First-principles data

r²SCAN+rVV10 run on fluorinated anatase TiO2(101) (5.2 terminal F nm⁻², 5.2 bridging F nm⁻²), etch step *TiF2 + HF(g) → *TiF2-F + H (on 1 O) (HF splitting its H-F bond), 1.16 nm² supercell finished: Ti-F distance at the transition state (a bond that the reaction forms) = 2.03 Å, scissile F–H bond length in the transition structure = 1.10 angstrom, lower limit for the imaginary reaction-coordinate frequency of the activated complex = 447 cm-1